Simulation summary

Formula & Space group & System & Functional & Third-order force as a percentage of the second-order force for classical thermal displacements & 100 × τ_4ph⁻¹/τ_total⁻¹ for heat-carrying modes & Percentage of lattice thermal conductivity from wave-like tunnelling \\
\hline
Sr2CuO2F2 & I4/mmm & at 600 K & r2SCAN meta-GGA & 28 & 13 & 11 \\
LaSF & P4/nmm & at 600 K & r2SCAN meta-GGA & 21 & 9 & 10 \\
Al2BiO8Sb & Cmmm, No. 65 & evaluated at temperature T = 600 K & r2SCAN meta-GGA & 17 & 6 & 5 \\
6H-Ba3O9Sb2Zn & - & evaluated at temperature T = 600 K & r2SCAN meta-GGA & 23 & 32 & 46 \\